According to r²SCAN, Ge2Sc2Te5 [P3m1] has a DOS within ~0.4 eV of E_F of 0.195 states/eV per atom.

At the PBEsol level, Si3C [P3m1] (P = 3 GPa) shows a DOS within ~0.4 eV of E_F of 0.263 states/eV per atom.

According to LDA, CrTaTe4 [P2/m] (in the ferromagnetic phase) has a DOS within ~0.4 eV of E_F of 0.914 states/eV per atom and a largest local magnetic moment (spin contribution) of 0.001 Bohr magnetons.

At the PBE level, Ag6TeSe5 [P3m1] ((0001) in-plane biaxial strain of -3%) shows a DOS within ~0.4 eV of E_F of 0.346 states/eV per atom, an energy relative to the unstrained structure of 11.16 meV/atom and an avg. in-plane stress (+ = tension) of -2.148 GPa.

According to PBEsol, HgMn3Te4 [P-3m1] (no spin) has a DOS within ~0.4 eV of E_F of 1.126 states/eV per atom.

At the RPBE level, Nb4C3Hf [P63/mmc] ((0001) in-plane biaxial strain of +3%) shows a DOS within ~0.4 eV of E_F of 0.619 states/eV per atom.

According to PBEsol, Ti8CN3 [P2/m] (+1.5% [010] uniaxial strain) has a DOS within ~0.4 eV of E_F of 0.550 states/eV per atom, an energy relative to the unstrained structure of 3.193 meV/atom and an applied uniaxial stress (σ > 0 for tension) of 5.596 GPa.

At the WC level, Ti2CoNiSi2 [P21/m] (remark: doubtful: the average over energy may be far from the value at the Fermi level itself, and can even change the other way) shows a DOS within ~0.4 eV of E_F of 0.723 states/eV per atom.

At the r2SCAN+D3(BJ) level, AlB5N5P [P3m1] shows a DOS within ~0.4 eV of E_F of 0.143 states/eV per atom.

At the optB86b-vdW level, RuCo2PdSi8 [Pmmm] shows a DOS within ~0.4 eV of E_F of 0.317 states/eV per atom.

At the PBE+D3(BJ) level, VSnS4 [P-3m1] (on the lattice of VSnSe4) shows a DOS within ~0.4 eV of E_F of 0.506 states/eV per atom, a spin polarization near the Fermi level of 84.93 % and a largest local magnetic moment (spin contribution) of 1.300 Bohr magnetons.

According to PBEsol, ordered Co2Si0.25Ge0.75 [Imm2] has a DOS within ~0.4 eV of E_F of 1.159 states/eV per atom.

At the LAK level, Mo6PtAl [P-4m2] (+3% [100] uniaxial strain) shows a DOS within ~0.4 eV of E_F of 0.704 states/eV per atom.

According to revPBE, WTa3O8 [Cmmm] (+3% (001) biaxial strain, out-of-plane dimension fixed) has a DOS within ~0.4 eV of E_F of 0.441 states/eV per atom.

At the PBE level, Zr5CuPb3 [P63/mcm] (P = 0.5 GPa) shows a DOS within ~0.4 eV of E_F of 0.783 states/eV per atom.

At the r²SCAN level, HfZr2TiN4 [P2/m] shows a DOS within ~0.4 eV of E_F of 0.356 states/eV per atom.